Computed values

the gas-phase reaction ZnHEt → ZnH2 + C2H4 was studied in transition-state theory on ωB97M(2)//PBE0-D3(BJ) (remark: not checked against measurements), where its log10 of the high-pressure rate constant in s⁻¹ (200 °C) equals -8.1, its log10 of the high-pressure rate constant in s⁻¹ (300 °C) equals -4.4 and its log10 of the high-pressure rate constant in s⁻¹ (400 °C) equals -1.8. gaseous PdI2 (name: palladium diiodide) was studied in ωB97M-V//ωB97X-D3(BJ) (remark: not checked against measurements; probably a little low, as the bonds to iodine come out too short), where its vertical electron affinity equals 2.57 eV and its anion vertical detachment energy equals 4.37 eV.